Computed values

bare TiSi<sub>2</sub> (001) substrate (C54 phase), surface Ti atom (bonded to 8 Si, and to Cl and Si of the adsorbate; 0.1 Å above the adsorbate-free surface's top heavy atom; one of 2 alike) beside reacted Si2Cl6 (split into Cl2Si2 (on Si and Ti), 3 × Cl (on Ti) and Cl (on Si and Ti)), surface coverage 0.64 nm⁻² by PBEsol ΔSCF on r2SCAN+rVV10 geometries (remark: its lab check passed, but had no case like this; the thin slab distorts; the surface is metastable, as it has a lower form; its calibration, in a metal, may not carry over; other products may be lower) -> core-level Ti 2p3/2 binding energy (from the Fermi level, calibrated to one measured line) 454.10 eV
monoclinic HfO<sub>2</sub>(010) slab contacted on both sides by TiN(001), Ti atom (bonded to 1 H at 1.71 Å and 6 N at 2.11 to 2.17 Å; bonded to the added H; 2.1 Å into the electrode from the electrode's outer plane) at interstitial H (3.1 Å into the electrode from the electrode's outer plane) in a stack by LAK ΔSCF on r2SCAN geometries (remark: atoms' shifts narrowly missed their lab check; one small model of the interface; the stack has a lower, rebuilt form) -> core-level Ti 2p3/2 binding energy (from the Fermi level, calibrated to one measured line) 454.74 eV, core-level Ti 2p binding-energy shift (relative to the mean line inside the electrode without the defect) -0.22 eV
bare, unpassivated (100) TiN, surface Ti atom (bonded to 5 N, and to O of the adsorbate; level with the adsorbate-free surface's top heavy atom; one of 2 alike) beside reacted EtCOOH (split into C3H5O2 (on Ti) and H (on Ti)), surface coverage 0.86 nm⁻² by RPBE ΔSCF on r2SCAN+rVV10 geometries (remark: its lab check passed, but had no case like this; its calibration, in a metal, may not carry over; other products may be lower) -> core-level Ti 2p3/2 binding energy (from the Fermi level, calibrated to one measured line) 455.10 eV